formula	method	bulk elastic modulus [GPa]
olivine-type NaSmGeO4	r²SCAN	90